First-principles data

Calculations on AuHf3 (Pm-3n) with PET-OMat-S (machine-learned potential) yield a minimum optical phonon frequency ω_min at the Γ point (imaginary modes negative) of 69.76 1/cm.
Calculations on ordered Hg0.25Cd0.75S0.5Se0.5 (Pmm2) with DFT-PBEsol yield a minimum optical phonon frequency ω_min at the Γ point (imaginary modes negative) of 25.91 1/cm.